First-principles data

With r2SCAN, we obtain for InGaTeSe (P2/m, No. 10) (pressure: 2 GPa) an a-axis length of 7.040 Å, a lattice constant b of 4.168 Å, a lattice constant c of 10.12 Å, a calculated density of 6.564 g/cm3, an average distance from each atom to its closest neighbor of 2.861 Å and a shortest Se–neighbor distance in the first coordination shell of 2.835 Å.
Calculations on InGaAlAs3 (Imm2, No. 44) with PBEsol yield an a-axis length of 4.104 Å, a lattice constant b of 4.111 Å, a lattice constant c of 17.44 Å, a calculated density of 4.926 g/cm3 and an average distance from each atom to its closest neighbor of 2.492 Å.
With PBE, we obtain for half-Heusler HfNiSi (pressure: 4 GPa) an a-axis length of 5.736 Å, a calculated density of 9.336 g/cm3, an average distance from each atom to its closest neighbor of 2.484 Å, a shortest Ni–neighbor distance in the first coordination shell of 2.484 Å, a longest Ni–neighbour distance in the first coordination sphere of 2.484 Å and a ΔV/V of -2.426 %.
Calculations on Si5Ge2Sn3 (R3m) (-1.5% biaxial strain in the (0001) plane) with PBEsol yield an a-axis length of 4.018 Å, a lattice constant c of 51.20 Å, a calculated density of 4.466 g/cm3, an average distance from each atom to its closest neighbor of 2.451 Å, a shortest Si–neighbor distance in the first coordination shell of 2.353 Å and a longest Si–neighbour distance in the first coordination sphere of 2.551 Å.